DFT results

Compound  Symmetry  System  Functional  Remark  Result
Ga3In2P3S3  Pm  neutral Ga vacancy (V_Ga) (next to 3 P and 1 S), 33 atoms per supercell, pure elements as reference  GGA-PBEsol  -  formation energy 3.76 eV
CsKPdH2  I4mm  -  r2SCAN50  -  calculated largest gap near EF 3.798 eV; calculated gap between the highest occupied and lowest unoccupied levels 3.798 eV
Cr3Sr2As2O2  C2  substitutional Te impurity at the As site (Te_As), 1/8 substitution  GGA-PBEsol  -  cell length a 5.611 angstrom; b-axis length 5.611 angstrom; lattice constant c 9.738 angstrom; average nearest-neighbor distance at the 4-coordinate dopant site 2.617 angstrom; relative change in volume per atom 1.900 %
ZnCd3S2Te2  P3m1  -  GGA-PBEsol  -  elastic tensor component C44 13.00 GPa; Voigt-Reuss-Hill Poisson ratio ν_VRH 0.357; polycrystalline longitudinal sound velocity 3.677 km s⁻¹; transverse elastic wave velocity in the polycrystal 1.736 km s⁻¹; θD^el 192.2 K
HfMg2O4(100) slab  C2/m  21.1 Å slab  r²SCAN  -  electron affinity χ 2.05 eV
Al4CuCo2(101) slab  I4/mmm  11.0 Å slab  r2SCAN+rVV10  -  net spin moment 0.35 Bohr magnetons per atom
BaYPt2  P4/mmm  (110) surface, 10.1 Å film  HSE12  doubtful: it includes the strain energy of another functional's geometry  γ_surf 0.69 J m⁻²
Sn8Cu5Au3  P-3m1  neutral Cu on the Au site (Cu_Au) (site 1 of 2), 48-atom supercell  r²SCAN  -  mean outward NN displacement Δr around the defect -0.089 angstrom; largest host-atom relaxation distance 0.098 angstrom
Cu3Ni2Co2  C2/m  -  PBEsol+DMFT  -  largest paramagnetic-state d-shell local moment at long times 0.904 μ_B; maximum instantaneous local moment of a d shell 1.624 μ_B; ratio of the quasiparticle effective mass to the band mass 2.306
MgPb4Se5  C2/m  -  HSEsol  -  calculated bandgap 0.96 eV
Cr2ZrHf2N5  R-3m  neutral N vacancy (V_N) (next to 6 Cr), 40 atoms per supercell, pure elements as reference  GGA-PBEsol  -  formation energy 1.21 eV
InGa5P3Sb3  P1  neutral Sb-on-Ga antisite (site 5 of 5), 24-atom cell, from the pure elements  GGA-PBEsol  -  formation energy 1.79 eV
AuScBaSe3(010) slab  P2_1/m  10.2 Å slab  HSE06  -  calculated bandgap 1.84 eV
RhSrAs  P2_13  -  GGA-PBEsol  -  average volume per atom 22.7 Å^3/atom
Ni5Pt2Fe5  C2/m  -  MACE-MPA-0 (machine-learned potential)  -  formation enthalpy -0.09 eV atom⁻¹
MnTl2Cl2Br4  I4/mmm  neutral Br vacancy (V_Br), 36-atom supercell  GGA-PBEsol  -  net magnetic moment of the simulation cell (spin only) 13 μ_B; maximum spin magnetic moment on a single atom 3.446 μ_B
PtRh4Ta5(110) slab  P4/mmm  6.0 Å slab  r²SCAN  -  mean density of states in a window of roughly ±0.2 eV centred on EF 0.899 states/eV per atom
Al7P4As3  R3  -  HSE06  -  calculated bandgap 2.20 eV
Zn2Cd4BeMgTe8  Cm  -  MACE-MPA-0 (machine-learned potential)  -  Voigt–Reuss–Hill shear modulus 14.79 GPa; E_VRH 39.37 GPa; frequency of the highest optical mode at Γ in the computed cell 419.2 cm^-1; energy relative to the composition-weighted average of MgCd2ZnTe4 and BeCd2ZnTe4 in their P3m1 forms -3.487 meV/atom; Voigt-Reuss-Hill Poisson ratio ν_VRH 0.331; polycrystalline longitudinal sound velocity 3.365 km s⁻¹
CdBeSSe(11-20) slab  P3m1  5.7 Å slab  mTASK  -  electron affinity χ 2.39 eV
ordered Hg0.5Zn0.5S  Pmc2_1  -  vdW-DF-C09  -  formation enthalpy -0.63 eV atom⁻¹
orthorhombic CsPbCl3  Pnma  -  r²SCAN  -  CBM effective mass 0.92 m0
ZnN6  P1  P substituting for N (site 5 of 8), 1 in 24  mBEEF  doubtful: it includes the strain energy of another functional's geometry  substitution energy 0.60 eV
CdAg2Cu3  Cmmm  -  rMS-RPBEl  doubtful: it includes the strain energy of another functional's geometry  formation enthalpy 0.09 eV atom⁻¹
hexagonal SnTi3  -  substitutional Pb impurity at the Sn site (Pb_Sn), 16.7% Pb-doped  GGA-PBEsol  -  mean density of states in a window of roughly ±0.4 eV centred on EF 1.222 states/eV per atom
MoSiC2(11-20) slab  R3m  7.7 Å slab  GGA-PBEsol  -  electron work function 4.68 eV
TiWTa4C6  P3m1  substitutional Zr impurity at the Ta site (Zr_Ta) (site 2 of 4), 1/16 substitution  HSE06  doubtful: it includes the strain energy of another functional's geometry  substitution energy -0.46 eV
Mo2SSe2Te  P3m1  neutral Te vacancy (V_Te), 24 atoms per supercell, pure elements as reference  LDA  doubtful: it includes the strain energy of another functional's geometry  formation energy 2.24 eV
ordered CdS0.2Te0.8(100) slab  Imm2  9.0 Å slab  HSE06  -  valence band maximum below the vacuum level 5.93 eV
Sc2MnPt9  P4/mmm  neutral N interstitial, 24-atom cell  GGA-PBEsol  -  mean density of states in a window of roughly ±0.4 eV centred on EF 0.624 states/eV per atom; spin polarization P close to the Fermi level 17.97 %; net magnetic moment of the simulation cell (spin only) 8.635 μ_B; maximum spin magnetic moment on a single atom 3.811 μ_B
Sn2Si5C6Ge  R3m  -  vdW-DF-cx  -  mean density of states in a window of roughly ±0.4 eV centred on EF 0.097 states/eV per atom
AlRu2Ta3  P4/mmm  -  PBEsol+DMFT  -  largest paramagnetic-state d-shell local moment at long times 0.060 μ_B; maximum instantaneous local moment of a d shell 1.498 μ_B